Computed values

Compound & System & Functional & Remark & Result \\
\hline
the aqueous oxidation of the Ge-Si bond of GeH(OH)2-SiH3 (a cluster model of SiGe) by H2O2 & 3 further explicit waters, etchant at 1 mol/L, multistep oxidation & ωB97M-V/C-PCM//B3LYP-D4 & this method missed its lab check; ωB97M-V's barriers for Ge and SiGe are far above those from measured etch rates & free energy of activation ΔG_act (25 °C, max. rise from reactants or any prior minimum) 86.6 kJ/mol; log10 of the Eyring rate constant per bond (s⁻¹) at 25 °C and 1 M etchant -2.4 \\
HF₂⁻ attack on a Ge(OH)₂F-SiH₃ cluster representing SiGe with Ge–Si bond rupture in aqueous medium & 3 added explicit waters, c(etchant) = 1 mol/L, associative path instead of the lowest path located & ωB97M-V/C-PCM//B3LYP-D4 & this method missed its lab check; ωB97M-V's barriers for Ge and SiGe are far above those from measured etch rates & free energy of activation ΔG_act (25 °C, max. rise from reactants or any prior minimum) 152.9 kJ/mol \\
the aqueous cleavage of the Si-Si bond of Si(OH)F2-SiH3 (a cluster model of silicon) by HF & 3 further explicit waters, etchant at 1 mol/L, an alternative to the lowest path found, associative path & LC-ωPBE-D3(BJ)/SMD//B3LYP-D4 & this method missed its lab check & free energy of activation ΔG_act (25 °C, max. rise from reactants or any prior minimum) 115.1 kJ/mol \\
the aqueous cleavage of the Ge-H bond of GeH(GeH3)F-H (a cluster model of germanium) by water & 3 further explicit waters, in pure water, an alternative to the lowest path found, direct path with no adduct & ωB97M-V/C-PCM//B3LYP-D4 & this method missed its lab check; ωB97M-V's barriers for Ge and SiGe are far above those from measured etch rates & free energy of activation ΔG_act (25 °C, max. rise from reactants or any prior minimum) 160.3 kJ/mol \\
the aqueous cleavage of the Si-Si bond of SiH(SiH3)(OH)-SiH3 (a cluster model of silicon) by HF2⁻ & 3 further explicit waters, etchant at 1 mol/L, an alternative to the lowest path found, associative path & ωB97M-V/C-PCM//B3LYP-D4 & this method missed its lab check & free energy of activation ΔG_act (25 °C, max. rise from reactants or any prior minimum) 64.8 kJ/mol \\
aqueous cleavage of the Si-C bond of SiF-CH2 at a corner of the cage Si4(CH2)6, whose other corners bear H (a cluster model of SiC) by water & competing associative path, not the lowest found, 3 extra explicit waters, pure water & r2SCAN-D4/SMD//B3LYP-D4 & this method missed its lab check & free energy of activation ΔG_act (25 °C, max. rise from reactants or any prior minimum) 183.5 kJ/mol \\
the aqueous cleavage of the Si-O bond of SiF3-OSiH3 (a cluster model of SiO2) by H3PO4 with H3O⁺ & 3 further explicit waters, etchant at 1 mol/L, its parts already together, associative path & PBE0-D3(BJ)/SMD//B3LYP-D4 & this method missed its lab check; rough, as its top isn't a saddle & free energy of activation ΔG_act (25 °C, max. rise from reactants or any prior minimum) 47.3 kJ/mol; log₁₀(k_TST/s⁻¹) per bond (25 °C, [preassociated etchant] = 1 M) 4.5 \\
aqueous cleavage of the Si-Si bond of SiH-Si across the dimer of a nine-atom cage cut from Si(100) and capped with H (a cluster model of silicon) by HF & direct mechanism with no adduct intermediate, 3 additional explicit waters, etchant concentration 1 mol/L & LC-ωPBE-D3(BJ)/SMD//B3LYP-D4 & this method missed its lab check; rough, as its top isn't a saddle & free energy of activation ΔG_act (25 °C, max. rise from reactants or any prior minimum) 115.8 kJ/mol; log10 of the Eyring rate constant per bond (s⁻¹) at 25 °C and 1 M etchant -7.5 \\
HCl-induced Al–O bond scission in Al(OH)₂(H₂O)-OSi(OH)₃ (a cluster representing aluminum silicate) in water & via initial addition of the incoming ligand to the metal, 1 M etchant as a preformed complex, 3 added explicit waters & DLPNO-CCSD(T)/CBS//B3LYP-D4 plus ωB97M-V/SMD solvation & this method missed its lab check; the metal has fewer neighbors than in many solids, so may react far more easily than its film; the metal may hold too few waters; ωB97M-V's barriers on metals are below measured ones; forms with a further bridge, which can be much lower, were left out & free energy of activation ΔG_act (25 °C, max. rise from reactants or any prior minimum) 48.7 kJ/mol; log₁₀(k_TST/s⁻¹) per bond (25 °C, [preassociated etchant] = 1 M) 4.3 \\
aqueous Si-N scission with the HF/H₃O⁺ pair as the etchant (Si(OH)₃-N(CH₃)₂ cluster for SiCN) & associative route in 1 M pre-associated etchant with 3 extra explicit solvent waters & PBE0-D3(BJ)/SMD//B3LYP-D4 & this method missed its lab check; ωB97M-V's Si-N barriers are far below those from measured etch rates & free energy of activation ΔG_act (25 °C, max. rise from reactants or any prior minimum) 32.6 kJ/mol; log₁₀(k_TST/s⁻¹) per bond (25 °C, [preassociated etchant] = 1 M) 7.1 \\
cleavage of the Si–O bond in the Zr silicate model cluster Si(OH)₃-OZr(OH)₃ by aqueous OH⁻ & 3 additional explicit water molecules, 1 M etchant, associative mechanism & ωB97M-V/C-PCM//B3LYP-D4 & this method missed its lab check; the metal has fewer neighbors than in many solids, so may react far more easily than its film; the metal may hold too few waters; forms with a further bridge, which can be much lower, were left out & free energy of activation ΔG_act (25 °C, max. rise from reactants or any prior minimum) 83.1 kJ/mol; log10 of the Eyring rate constant per bond (s⁻¹) at 25 °C and 1 M etchant -1.8 \\
breaking of the Y-O bond in a cluster model of Y₂O₃, Y(OH)₂(H₂O)-OY(OH)₂(H₂O), on reaction with F⁻ in the aqueous phase & pathway with the entering group first bound to the metal, at 1 M etchant with 3 more explicit waters & PBE0-D3(BJ)/SMD//B3LYP-D4 & this method missed its lab check; the metal has fewer neighbors than in many solids, so may react far more easily than its film; the metal may hold too few waters; ωB97M-V's barriers on metals are below measured ones; forms with a further bridge, which can be much lower, were left out & free energy of activation ΔG_act (25 °C, max. rise from reactants or any prior minimum) 54.2 kJ/mol; log10 of the Eyring rate constant per bond (s⁻¹) at 25 °C and 1 M etchant 3.3 \\